{"compound": "TiTa2Mo", "space_group": "P4/mmm", "method": "PET-MAD-S 1.6 (machine-learned potential)", "remark": "without LO-TO splitting", "highest Γ-point phonon frequency [cm^-1]": 232}